First-principles data

DFT (PBE) predicts that a neutral Zr interstitial in ZrO2 [Pbcn] (24-atom cell, Zr-rich) has a formation enthalpy of 3.64 eV.

DFT (PBE) predicts that a B2 CoFe(110) slab [Pm-3m, No. 221] (8.0 Å thick layer) has a work function φ of 4.88 eV.

DFT (PBE) predicts that the (110) surface of IrCo2Ni [Pmmm] (6.3 Å film) (remark: not the ground state) has a near-Fermi-level density of states (DOS, window half-width ≈ 0.2 eV) of 1.443 states/eV per atom, a near-E<sub>F</sub> spin polarization of -30.38 % and a highest spin magnetic moment among all atomic sites of 1.817 μ_B.

DFT (PBEsol) gives the (111) surface of FeCo3 [Pm-3m] (8.0 Å film) a surface formation energy of 2.51 J/m2.

DFT (PBEsol) predicts that a Pt2Mo-type VNi<sub>2</sub>(001) slab (7.5 Å thick layer) has a work function φ of 5.02 eV.

revPBE+D3(BJ) predicts that orthorhombic CdHg<sub>2</sub>Te<sub>3</sub> [Imm2, No. 44] has a ΔE<sub>f</sub> of -0.12 eV/atom.

DFT (PBE) gives hollandite KIr<sub>4</sub>O<sub>8</sub> [I4/m, No. 87] (remark: doubtful) a near-Fermi-level density of states (DOS, window half-width ≈ 0.4 eV) of 0.539 states/eV per atom.

DFT (PBEsol) gives cubic MnW [Pm-3m, No. 221] a volume of 13.1 Å³/atom.

DFT (PBEsol) predicts that neutral V<sub>Al</sub> in C15 ScAl<sub>2</sub> [Fd-3m, No. 227] (calculated in a cell of 24 atoms) has a near-Fermi-level density of states (DOS, window half-width ≈ 0.4 eV) of 0.707 states/eV per atom.

DFT (PBEsol) gives neutral V<sub>C</sub> (next to 1 Nb and 5 Ta) in monoclinic TiTa<sub>3</sub>Nb<sub>2</sub>C<sub>3</sub> [Cm, No. 8] (calculated in a cell of 27 atoms) a near-Fermi-level density of states (DOS, window half-width ≈ 0.4 eV) of 0.513 states/eV per atom.

DFT (PBE) predicts that neutral C<sub>i</sub> in hexagonal HfMoN<sub>2</sub> [P-6m2, No. 187] (calculated in a cell of 36 atoms) has a greatest distance moved by any host atom of 0.776 angstrom.

PET-OMAD-S (machine-learned potential) predicts that neutral V<sub>Zr</sub> (14-fold site) in ω-zirconium (pure-element reservoirs, 36-atom supercell) has a formation enthalpy of 2.59 eV.

SCAN predicts that a (001)-oriented slab of hafnium digermanide (thickness ≈ 9 Å) has a near-Fermi-level density of states (DOS, window half-width ≈ 0.2 eV) of 0.335 states/eV per atom.

DFT (PBEsol) gives PbSn2SSe2 [P3m1] a calculated ε(lowest unoccupied) − ε(highest occupied) of 0.055 eV.

r²SCAN+rVV10 predicts that In2SeS [Pm] has a calculated min. direct gap of 1.059 eV.

PET-OMat-S (machine-learned potential) predicts that orthorhombic magnesium silicon nitride has a volume of 10.9 Å³/atom.